Computed values

crystal	symmetry	case	theory	remark	result
TiSi	Pnma	free-standing 1.75 nm thick (001) film, 28 atomic layers, both faces Si/Ti-terminated and cut 1.13 Å above the next Si/Ti layer, 300 K, current along [010]	r2SCAN meta-GGA	not checked against measurements	ballistic conductance per width 5.34 G₀/nm; ballistic conductance per cross-sectional area 0.237 ×10¹⁵ S/m²; ratio to the bulk's ballistic conductance per area 0.943; ratio to the bulk's conductivity (at the same constant relaxation time) 0.628
Ru2Si	Pnma	free-standing 0.2 nm thick (010) film, 1 atomic layer, 300 K, current along [100]	RPBE on rescaled r²SCAN geometries	not checked against measurements	ballistic conductance per width 3.54 G₀/nm; ballistic conductance per cross-sectional area 1.35 ×10¹⁵ S/m²; ratio to the bulk's ballistic conductance per area 2.71; ratio to the bulk's conductivity (at the same constant relaxation time) 5.79; share of the ballistic conductance in the majority spin channel 31 %
tantalum nitride TaN	Fm3̄m, no. 225	freestanding 1.76-nm-thick (100)-oriented thin film, 8 atomic layers, 300 K, current along [001]	PBEsol + non-self-consistent spin-orbit coupling on rescaled r²SCAN geometries	not checked against measurements	ballistic conductance per width (Fermi level shifted by -0.2 eV) 22.0 G₀/nm; ballistic conductance per width (Fermi level shifted by -0.1 eV) 22.2 G₀/nm; ballistic conductance per width (Fermi level shifted by +0.1 eV) 22.8 G₀/nm; ballistic conductance per width (Fermi level shifted by +0.2 eV) 22.3 G₀/nm
RuSi	Pm-3m	free-standing 2.27 nm thick (110) film, 11 atomic layers, 300 K, current along [001]	PBEsol + non-self-consistent spin-orbit coupling on rescaled r²SCAN geometries	not checked against measurements	ballistic conductance per width (Fermi level shifted by -0.2 eV) 17.2 G₀/nm; ballistic conductance per width (Fermi level shifted by -0.1 eV) 17.3 G₀/nm; ballistic conductance per width (Fermi level shifted by +0.1 eV) 17.3 G₀/nm; ballistic conductance per width (Fermi level shifted by +0.2 eV) 16.4 G₀/nm
Cu3Al	Pmmn	free-standing 0.89 nm thick (001) film, with the a axis shorter than b, 8 atomic layers, both faces Al/Cu-terminated and cut 0.77 Å above the next Cu layer, 300 K, current along [010]	PBEsol on rescaled r²SCAN geometries	not checked against measurements	ballistic conductance per width 9.62 G₀/nm; ballistic conductance per cross-sectional area 0.835 ×10¹⁵ S/m²; ratio to the bulk's ballistic conductance per area 0.869; ratio to the bulk's conductivity (at the same constant relaxation time) 0.841
PtAl	P213	free-standing 1.22 nm thick (100) film, 10 atomic layers, both faces Al/Pt-terminated and cut 0.92 Å above the next Al/Pt layer, with 4.2 O atoms/nm² adsorbed in an ordered layer on the top face, 300 K, current along the more conductive in-plane <100> axis	PBEsol on rescaled r²SCAN geometries	not checked against measurements	ballistic conductance per width 3.88 G₀/nm; ballistic conductance per cross-sectional area 0.247 ×10¹⁵ S/m²; ratio to the bulk's ballistic conductance per area 1.18; ratio to the bulk's conductivity (at the same constant relaxation time) 0.819; ratio to the clean film's ballistic conductance (along the same crystal direction) 0.759
rhodium silicide RhSi	Pnma, no. 62	freestanding 0.77-nm-thick (010)-oriented thin film, 5 atomic layers, 300 K, current along [001]	PBEsol + non-self-consistent spin-orbit coupling on rescaled r²SCAN geometries	not checked against measurements; functionals differ widely on its moments	ballistic conductance per width 2.78 G₀/nm; ballistic conductance per cross-sectional area 0.280 ×10¹⁵ S/m²; ratio to the bulk's ballistic conductance per area 1.19; ratio to the bulk's conductivity (at the same constant relaxation time) 0.723
Ni	Fm3̄m, no. 225	freestanding 2.94-nm-thick (100)-oriented thin film, 17 atomic layers, 300 K, current along [011]	r²SCAN on rescaled PBEsol geometries	not checked against measurements	ballistic conductance per width 59.7 G₀/nm; ballistic conductance per cross-sectional area 1.56 ×10¹⁵ S/m²; ratio to the bulk's ballistic conductance per area 0.922; ratio to the bulk's conductivity (at the same constant relaxation time) 0.875; share of the ballistic conductance in the majority spin channel 35 %
tantalum carbide TaC	Fm3̄m, no. 225	freestanding 1.12-nm-thick (100)-oriented thin film, 5 atomic layers, 300 K, current along [001]	RPBE on rescaled r²SCAN geometries	not checked against measurements	ballistic conductance per width 13.8 G₀/nm; ballistic conductance per cross-sectional area 0.948 ×10¹⁵ S/m²; ratio to the bulk's ballistic conductance per area 1.02; ratio to the bulk's conductivity (at the same constant relaxation time) 0.834
intermetallic Nb₃Al	Pm3̄n, no. 223	freestanding 1.24-nm-thick (100)-oriented thin film, 9 atomic layers, both faces Al/Nb-terminated, 300 K, current along the more conductive in-plane <100> axis	r2SCAN meta-GGA	not checked against measurements; magnetic here, unlike the bulk, perhaps spuriously; functionals differ widely on its moments	ballistic conductance per width 7.97 G₀/nm; ballistic conductance per cross-sectional area 0.499 ×10¹⁵ S/m²; ratio to the bulk's ballistic conductance per area 0.518; ratio to the bulk's conductivity (at the same constant relaxation time) 0.468; share of the ballistic conductance in the majority spin channel 55 %
Ag	Fm3̄m, no. 225	freestanding 1.19-nm-thick (111)-oriented thin film, 5 atomic layers, with 6.9 F atoms/nm² adsorbed in an ordered layer on the top face, 300 K, current along [1-21]	r2SCAN meta-GGA	not checked against measurements	ballistic conductance per width 11.0 G₀/nm; ballistic conductance per cross-sectional area 0.719 ×10¹⁵ S/m²; ratio to the bulk's ballistic conductance per area 0.829; ratio to the bulk's conductivity (at the same constant relaxation time) 0.667; ratio to the clean film's ballistic conductance (along the same crystal direction) 0.821
intermetallic CuAl₂	I4/mcm, no. 140	freestanding 1.12-nm-thick (101)-oriented thin film, 18 atomic layers, both faces Al-terminated and cut 0.34 Å above the next Cu layer, with 4.3 N atoms/nm² adsorbed in an ordered layer on the top face, 300 K, current along [1-1-1]	PBEsol on rescaled r²SCAN geometries	not checked against measurements; partly reconstructed from the ideal cut	ballistic conductance per width 6.34 G₀/nm; ballistic conductance per cross-sectional area 0.436 ×10¹⁵ S/m²; ratio to the bulk's ballistic conductance per area 0.444; ratio to the bulk's conductivity (at the same constant relaxation time) 0.258
MoP	P-6m2	free-standing 1.13 nm thick (11-20) film, 7 atomic layers, with 5.6 N atoms/nm² adsorbed in an ordered layer on the top face, 300 K, current along [0001]	PBEsol + non-self-consistent spin-orbit coupling on rescaled r²SCAN geometries	not checked against measurements; functionals differ widely on its moments	ballistic conductance per width (Fermi level shifted by -0.2 eV) 6.02 G₀/nm; ballistic conductance per width (Fermi level shifted by -0.1 eV) 7.42 G₀/nm; ballistic conductance per width (Fermi level shifted by +0.1 eV) 6.23 G₀/nm; ballistic conductance per width (Fermi level shifted by +0.2 eV) 5.71 G₀/nm
Ti	P6₃/mmc, no. 194	freestanding 0.46-nm-thick (0001)-oriented thin film, 2 atomic layers, 300 K, current along [1-100]	RPBE on rescaled r²SCAN geometries	not checked against measurements	ballistic conductance per width 3.05 G₀/nm; ballistic conductance per cross-sectional area 0.505 ×10¹⁵ S/m²; ratio to the bulk's ballistic conductance per area 0.839; ratio to the bulk's conductivity (at the same constant relaxation time) 0.654; share of the ballistic conductance in the better-conducting spin channel 50 %
intermetallic AuAl₂	Fm3̄m, no. 225	freestanding 0.8-nm-thick (100)-oriented thin film, 5 atomic layers, both faces Al-terminated, 300 K, current along [011]	RPBE on rescaled r²SCAN geometries	not checked against measurements	ballistic conductance per width 10.1 G₀/nm; ballistic conductance per cross-sectional area 0.964 ×10¹⁵ S/m²; ratio to the bulk's ballistic conductance per area 1.38; ratio to the bulk's conductivity (at the same constant relaxation time) 1.00
intermetallic Ru₂Al₃	I4/mmm, no. 139	freestanding 0.71-nm-thick (001)-oriented thin film, 5 atomic layers, both faces Al-terminated and cut 1.26 Å above the next Ru layer, 300 K, current along [010]	PBEsol + non-self-consistent spin-orbit coupling on rescaled r²SCAN geometries	not checked against measurements	ballistic conductance per width (Fermi level shifted by -0.2 eV) 5.61 G₀/nm; ballistic conductance per width (Fermi level shifted by -0.1 eV) 4.90 G₀/nm; ballistic conductance per width (Fermi level shifted by +0.1 eV) 4.34 G₀/nm; ballistic conductance per width (Fermi level shifted by +0.2 eV) 4.12 G₀/nm
hafnium nitride HfN	Fm3̄m, no. 225	freestanding 1.12-nm-thick (110)-oriented thin film, 7 atomic layers, 300 K, current along [001]	PBEsol on rescaled r²SCAN geometries	not checked against measurements	ballistic conductance per width 11.8 G₀/nm; ballistic conductance per cross-sectional area 0.822 ×10¹⁵ S/m²; ratio to the bulk's ballistic conductance per area 0.762; ratio to the bulk's conductivity (at the same constant relaxation time) 0.522; share of the ballistic conductance in the majority spin channel 52 %
tungsten nitride W₂N	I4₁/amd, no. 141	freestanding 0.38-nm-thick (101)-oriented thin film, 6 atomic layers, both faces W-terminated and cut 0.94 Å above the next N/W layer, 300 K, current along [010]	PBEsol + non-self-consistent spin-orbit coupling on rescaled r²SCAN geometries	not checked against measurements	ballistic conductance per width 3.33 G₀/nm; ballistic conductance per cross-sectional area 0.688 ×10¹⁵ S/m²; ratio to the bulk's ballistic conductance per area 0.773; ratio to the bulk's conductivity (at the same constant relaxation time) 0.342
tungsten carbide WC	P6̄m2, no. 187	freestanding 3.03-nm-thick (101̄0)-oriented thin film, 24 atomic layers, unlike faces with the top one C-terminated, 300 K, current along [0001]	PBEsol on rescaled r²SCAN geometries	not checked against measurements; functionals differ widely on its moments	ballistic conductance per width 16.0 G₀/nm; ballistic conductance per cross-sectional area 0.411 ×10¹⁵ S/m²; ratio to the bulk's ballistic conductance per area 1.68; ratio to the bulk's conductivity (at the same constant relaxation time) 1.38
Nb	Im-3m	free-standing 3.99 nm thick (110) film, 17 atomic layers, 300 K, current along [001]	PBEsol + non-self-consistent spin-orbit coupling on rescaled r²SCAN geometries	not checked against measurements; a lower magnetic state may have been missed	ballistic conductance per width (Fermi level shifted by -0.2 eV) 100 G₀/nm; ballistic conductance per width (Fermi level shifted by -0.1 eV) 96.7 G₀/nm; ballistic conductance per width (Fermi level shifted by +0.1 eV) 83.6 G₀/nm; ballistic conductance per width (Fermi level shifted by +0.2 eV) 77.2 G₀/nm
NbP	I41md	free-standing 1.75 nm thick (112) film, 16 atomic layers, unlike faces with the top one Nb-terminated, 300 K, current along [1-10]	r2SCAN meta-GGA	not checked against measurements; magnetic here, unlike the bulk, perhaps spuriously; functionals differ widely on its moments	ballistic conductance per width 2.81 G₀/nm; ballistic conductance per cross-sectional area 0.124 ×10¹⁵ S/m²; ratio to the bulk's ballistic conductance per area 1.88; ratio to the bulk's conductivity (at the same constant relaxation time) 0.543; share of the ballistic conductance in the majority spin channel 61 %
tantalum nitride Ta₂N	P3̄m1, no. 164	freestanding 1.78-nm-thick (101̄0)-oriented thin film, 20 atomic layers, both faces Ta-terminated and cut 0.89 Å above the next Ta layer, 300 K, current along [1-210]	r2SCAN meta-GGA	not checked against measurements; magnetic here, unlike the bulk, perhaps spuriously; functionals differ widely on its moments	ballistic conductance per width (Fermi level shifted by -0.2 eV) 10.1 G₀/nm; ballistic conductance per width (Fermi level shifted by -0.1 eV) 10.2 G₀/nm; ballistic conductance per width (Fermi level shifted by +0.1 eV) 11.5 G₀/nm; ballistic conductance per width (Fermi level shifted by +0.2 eV) 12.6 G₀/nm
PdSi	Pnma	free-standing 1.84 nm thick (001) film, 24 atomic layers, both faces Si-terminated and cut 0.73 Å above the next Pd layer, 300 K, current along [100]	RPBE on rescaled r²SCAN geometries	not checked against measurements	ballistic conductance per width (Fermi level shifted by -0.2 eV) 9.34 G₀/nm; ballistic conductance per width (Fermi level shifted by -0.1 eV) 8.85 G₀/nm; ballistic conductance per width (Fermi level shifted by +0.1 eV) 11.5 G₀/nm; ballistic conductance per width (Fermi level shifted by +0.2 eV) 12.9 G₀/nm
intermetallic Os₂Al₃	I4/mmm, no. 139	freestanding 0.66-nm-thick (110)-oriented thin film, 3 atomic layers, 300 K, current along [1-10]	PBEsol on rescaled r²SCAN geometries	not checked against measurements	ballistic conductance per width 7.07 G₀/nm; ballistic conductance per cross-sectional area 0.831 ×10¹⁵ S/m²; ratio to the bulk's ballistic conductance per area 1.44; ratio to the bulk's conductivity (at the same constant relaxation time) 0.833
tantalum phosphide TaP	I4₁md, no. 109	freestanding 0.57-nm-thick (001)-oriented thin film, 4 atomic layers, unlike faces with the top one Ta-terminated, with 9 N atoms/nm² adsorbed in an ordered layer on the top face, 300 K, current along the less conductive in-plane <100> axis	PBEsol on rescaled r²SCAN geometries	not checked against measurements	ballistic conductance per width (Fermi level shifted by -0.2 eV) 5.02 G₀/nm; ballistic conductance per width (Fermi level shifted by -0.1 eV) 6.27 G₀/nm; ballistic conductance per width (Fermi level shifted by +0.1 eV) 4.35 G₀/nm; ballistic conductance per width (Fermi level shifted by +0.2 eV) 3.71 G₀/nm
intermetallic TiAl	P4/mmm, no. 123	freestanding 1.39-nm-thick (111)-oriented thin film, indices of the four-atom cell, 6 atomic layers, 300 K, current along [11-2]	RPBE on rescaled r²SCAN geometries	not checked against measurements; a lower magnetic state may have been missed	ballistic conductance per width (Fermi level shifted by -0.2 eV) 8.50 G₀/nm; ballistic conductance per width (Fermi level shifted by -0.1 eV) 8.03 G₀/nm; ballistic conductance per width (Fermi level shifted by +0.1 eV) 8.22 G₀/nm; ballistic conductance per width (Fermi level shifted by +0.2 eV) 9.09 G₀/nm
Cu2Al3	P-3m1	free-standing 1.43 nm thick (11-20) film, 7 atomic layers, 300 K, current along [0001]	RPBE on rescaled r²SCAN geometries	not checked against measurements	ballistic conductance per width (Fermi level shifted by -0.2 eV) 9.82 G₀/nm; ballistic conductance per width (Fermi level shifted by -0.1 eV) 9.82 G₀/nm; ballistic conductance per width (Fermi level shifted by +0.1 eV) 9.35 G₀/nm; ballistic conductance per width (Fermi level shifted by +0.2 eV) 9.38 G₀/nm
niobium arsenide NbAs	I4₁md, no. 109	freestanding 2.95-nm-thick (001)-oriented thin film, 20 atomic layers, unlike faces with the top one Nb-terminated, with 8.3 H atoms/nm² adsorbed in an ordered layer on the top face, 300 K, current along the less conductive in-plane <100> axis	r2SCAN meta-GGA	not checked against measurements; magnetic here, unlike the bulk, perhaps spuriously; its moments are unsure; functionals differ widely on its moments; not relaxed again in its lowest spin state; another spin state competes	ballistic conductance per width 5.84 G₀/nm; ballistic conductance per cross-sectional area 0.154 ×10¹⁵ S/m²; ratio to the bulk's ballistic conductance per area 3.04; ratio to the bulk's conductivity (at the same constant relaxation time) 2.24; share of the ballistic conductance in the majority spin channel 45 %; ratio to the clean film's ballistic conductance (along the same crystal direction) 0.910
cobalt silicide CoSi	P2₁3, no. 198	freestanding 1.1-nm-thick (100)-oriented thin film, 20 atomic layers, both faces Co/Si-terminated and cut 0.87 Å above the next Co/Si layer, with 5.2 N atoms/nm² adsorbed in an ordered layer on the top face, 300 K, current along the more conductive in-plane <100> axis	r2SCAN meta-GGA	not checked against measurements; magnetic here, unlike the bulk, perhaps spuriously; functionals differ widely on its moments; the adsorbed layer is unstable against desorbing as molecules	ballistic conductance per width (Fermi level shifted by -0.2 eV) 3.26 G₀/nm; ballistic conductance per width (Fermi level shifted by -0.1 eV) 2.57 G₀/nm; ballistic conductance per width (Fermi level shifted by +0.1 eV) 3.40 G₀/nm; ballistic conductance per width (Fermi level shifted by +0.2 eV) 3.11 G₀/nm
intermetallic ScAl	Pm3̄m, no. 221	freestanding 0.84-nm-thick (100)-oriented thin film, 5 atomic layers, both faces Al-terminated, 300 K, current along [011]	PBEsol on rescaled r²SCAN geometries	not checked against measurements	ballistic conductance per width (Fermi level shifted by -0.2 eV) 5.91 G₀/nm; ballistic conductance per width (Fermi level shifted by -0.1 eV) 6.10 G₀/nm; ballistic conductance per width (Fermi level shifted by +0.1 eV) 4.75 G₀/nm; ballistic conductance per width (Fermi level shifted by +0.2 eV) 3.99 G₀/nm
intermetallic PtAl₂	Fm3̄m, no. 225	freestanding 1.46-nm-thick (110)-oriented thin film, 7 atomic layers, 300 K, current along [1-10]	PBEsol + non-self-consistent spin-orbit coupling on rescaled r²SCAN geometries	not checked against measurements	ballistic conductance per width 11.5 G₀/nm; ballistic conductance per cross-sectional area 0.609 ×10¹⁵ S/m²; ratio to the bulk's ballistic conductance per area 0.711; ratio to the bulk's conductivity (at the same constant relaxation time) 0.487
Au	Fm3̄m, no. 225	freestanding 0.71-nm-thick (111)-oriented thin film, 3 atomic layers, with 6.8 O atoms/nm² adsorbed in an ordered layer on the top face, 300 K, current along [1-21]	r2SCAN meta-GGA	not checked against measurements; partly reconstructed from the ideal cut; the adsorbed layer is unstable against desorbing as molecules	ballistic conductance per width (Fermi level shifted by -0.2 eV) 4.80 G₀/nm; ballistic conductance per width (Fermi level shifted by -0.1 eV) 4.90 G₀/nm; ballistic conductance per width (Fermi level shifted by +0.1 eV) 4.97 G₀/nm; ballistic conductance per width (Fermi level shifted by +0.2 eV) 4.96 G₀/nm